Within r2SCAN with spin–orbit coupling, NbCuS2 [P6_3/mmc, hexagonal] is found to have a valence spin splitting of 0.00 meV, a valence spin splitting coefficient α of 0.00 eV Å, a conduction spin splitting of 0.00 meV and a conduction spin splitting coefficient α of 0.00 eV Å.
Within r2SCAN with spin–orbit coupling, C12H44N4O16P4 [P-1, triclinic] is found to have a valence spin splitting of 0.00 meV, a valence spin splitting coefficient α of 0.00 eV Å, a conduction spin splitting of 0.00 meV and a conduction spin splitting coefficient α of 0.00 eV Å.
Within r2SCAN with spin–orbit coupling, L-cysteine form I (C3H7NO2S) is found to have a valence spin splitting of 5 meV and a conduction spin splitting of 0.00 meV.
C30H22N2O2S4 [P-1, triclinic] was studied in r2SCAN with spin–orbit coupling, where its valence spin splitting equals 0.00 meV, its valence spin splitting coefficient α equals 0.00 eV Å, its conduction spin splitting equals 0.00 meV and its conduction spin splitting coefficient α equals 0.00 eV Å.
Ca2SiO4 [P2_1/m, monoclinic] was studied in r2SCAN with spin–orbit coupling, where its valence spin splitting equals 0.00 meV, its valence spin splitting coefficient α equals 0.00 eV Å, its conduction spin splitting equals 0.00 meV and its conduction spin splitting coefficient α equals 0.00 eV Å.
SbSeI [P21/m] was studied in r2SCAN with spin–orbit coupling, where its valence spin splitting equals 0.00 meV, its valence spin splitting coefficient α equals 0.00 eV Å, its conduction spin splitting equals 0.00 meV and its conduction spin splitting coefficient α equals 0.00 eV Å.
Na2Cr2O7 [P-1] was studied in r2SCAN with spin–orbit coupling, where its valence spin splitting equals 0.00 meV, its valence spin splitting coefficient α equals 0.00 eV Å, its conduction spin splitting equals 0.00 meV and its conduction spin splitting coefficient α equals 0.00 eV Å.
Within r2SCAN with spin–orbit coupling, SnAu2Cs2S4 [Fddd, orthorhombic] is found to have a valence spin splitting of 0.00 meV, a valence spin splitting coefficient α of 0.00 eV Å, a conduction spin splitting of 0.00 meV and a conduction spin splitting coefficient α of 0.00 eV Å.